Simulation summary

We ran r2SCAN meta-GGA on tetragonal NaBa₄Be₂Zr₂B₆O₁₈Cl₃ (P4₂nm, tetragonal) and found that its piezoelectric coefficient e_33 along the direction of its maximum is 1.31 C/m2, its d_33,max is 25.5 pC/N, its highest longitudinal piezoelectric g constant is 224.3 mV m/N, its maximum shear piezoelectric coefficient is 27.2 pC/N, its hydrostatic piezoelectric coefficient d_h is 9.5 pC/N and its maximum thickness-extensional electromechanical coupling k_t² is 23.0 %.
When LiNbO3-type ZnTiO₃ (R3c, rhombohedral) is calculated with r2SCAN meta-GGA, the piezoelectric coefficient e_33 along the direction of its maximum is 3.12 C/m2, the d_33,max is 20.0 pC/N, the highest longitudinal piezoelectric g constant is 53.9 mV m/N, the maximum shear piezoelectric coefficient is 38.5 pC/N, the hydrostatic piezoelectric coefficient d_h is 8.8 pC/N and the maximum thickness-extensional electromechanical coupling k_t² is 11.1 %.
We ran r2SCAN meta-GGA on hexagonal LiCaPO₄ (P6₃, hexagonal) and found that its piezoelectric coefficient e_33 along the direction of its maximum is 0.24 C/m2, its d_33,max is 1.4 pC/N, its highest longitudinal piezoelectric g constant is 17.4 mV m/N, its maximum shear piezoelectric coefficient is 3.7 pC/N, its hydrostatic piezoelectric coefficient d_h is 5.1 pC/N and its maximum thickness-extensional electromechanical coupling k_t² is 0.4 %.
We ran DFT-LDA on Sc4TiO8 (Amm2) and found that its piezoelectric coefficient e_33 along the direction of its maximum is 1.09 C/m2, its hydrostatic piezoelectric coefficient d_h is 0.1 pC/N, its maximum thickness-extensional electromechanical coupling k_t² is 4.0 % and its minimum principal piezoelectric strain coefficient for a field along the polar axis is -1.5 pC/N.
We ran r2SCAN+U on Bi2FeGaO6 (Pc) and found that its piezoelectric coefficient e_33 along the direction of its maximum is 5.14 C/m2, its d_33,max is 135.2 pC/N, its maximum shear piezoelectric coefficient is 270.1 pC/N, its hydrostatic piezoelectric coefficient d_h is 28.6 pC/N and its highest e31,f of a substrate-clamped film is 7.67 C/m2.
When triclinic Zn₈(NH₂)₈ClF₇ (P1, triclinic) is calculated with r2SCAN meta-GGA, the piezoelectric coefficient e_33 along the direction of its maximum is 0.77 C/m2, the d_33,max is 48.8 pC/N, the highest longitudinal piezoelectric g constant is 612.5 mV m/N, the maximum shear piezoelectric coefficient is 46.3 pC/N, the hydrostatic piezoelectric coefficient d_h is 27.2 pC/N and the maximum thickness-extensional electromechanical coupling k_t² is 40.0 %.
When rhombohedral NaNbO₃ (R3c, rhombohedral) is calculated with DFT (PBEsol), the piezoelectric coefficient e_33 along the direction of its maximum is 6.18 C/m2, the d_33,max is 89.5 pC/N, the highest longitudinal piezoelectric g constant is 81.2 mV m/N, the maximum shear piezoelectric coefficient is 179.8 pC/N, the hydrostatic piezoelectric coefficient d_h is 14.3 pC/N and the maximum thickness-extensional electromechanical coupling k_t² is 34.6 %.
We ran r2SCAN meta-GGA on tetragonal Na₂B₄O₇ (I4₁cd, tetragonal) and found that its piezoelectric coefficient e_33 along the direction of its maximum is 0.40 C/m2, its d_33,max is 17.5 pC/N, its highest longitudinal piezoelectric g constant is 276.2 mV m/N, its maximum shear piezoelectric coefficient is 22.3 pC/N, its hydrostatic piezoelectric coefficient d_h is 0.9 pC/N and its maximum thickness-extensional electromechanical coupling k_t² is 3.7 %.
When rhombohedral Li₃MgZrNb₃W₄O₂₄ (R3, rhombohedral) is calculated with r2SCAN meta-GGA, the piezoelectric coefficient e_33 along the direction of its maximum is 5.50 C/m2, the d_33,max is 65.7 pC/N, the highest longitudinal piezoelectric g constant is 89.4 mV m/N, the maximum shear piezoelectric coefficient is 133.2 pC/N, the hydrostatic piezoelectric coefficient d_h is 9.0 pC/N and the maximum thickness-extensional electromechanical coupling k_t² is 39.1 %.
We ran r2SCAN meta-GGA on monoclinic Zn₁₆Zr₁₅TiN₃₂ (Pm, monoclinic) and found that its piezoelectric coefficient e_33 along the direction of its maximum is 2.12 C/m2, its d_33,max is 38.2 pC/N, its highest longitudinal piezoelectric g constant is 163.8 mV m/N, its maximum shear piezoelectric coefficient is 44.7 pC/N, its hydrostatic piezoelectric coefficient d_h is 9.8 pC/N and its maximum thickness-extensional electromechanical coupling k_t² is 17.5 %.
We ran DFT (PBEsol) on monoclinic LiCaMgAlS₄ (Pc, monoclinic) and found that its piezoelectric coefficient e_33 along the direction of its maximum is 2.21 C/m2, its d_33,max is 94.2 pC/N, its highest longitudinal piezoelectric g constant is 254.0 mV m/N, its maximum shear piezoelectric coefficient is 106.5 pC/N, its hydrostatic piezoelectric coefficient d_h is 78.1 pC/N and its maximum thickness-extensional electromechanical coupling k_t² is 45.9 %.
When rhombohedral Na₆Be₃(BO₃)₄ (R3c, rhombohedral) is calculated with r2SCAN meta-GGA, the piezoelectric coefficient e_33 along the direction of its maximum is 0.21 C/m2, the d_33,max is 2.8 pC/N, the highest longitudinal piezoelectric g constant is 55.5 mV m/N, the maximum shear piezoelectric coefficient is 5.1 pC/N, the hydrostatic piezoelectric coefficient d_h is 1.9 pC/N and the maximum thickness-extensional electromechanical coupling k_t² is 0.7 %.
When rhombohedral Rb₃K₃BaHfNb₆O₂₁ (R3, rhombohedral) is calculated with r2SCAN meta-GGA, the piezoelectric coefficient e_33 along the direction of its maximum is 7.79 C/m2, the d_33,max is 218.8 pC/N, the highest longitudinal piezoelectric g constant is 101.1 mV m/N, the maximum shear piezoelectric coefficient is 438.0 pC/N, the hydrostatic piezoelectric coefficient d_h is 24.0 pC/N and the maximum thickness-extensional electromechanical coupling k_t² is 53.2 %.